1. full-Heusler Fe2TiGe [Fm-3m]: HSE calculated E$_{gap}$ 1.77 eV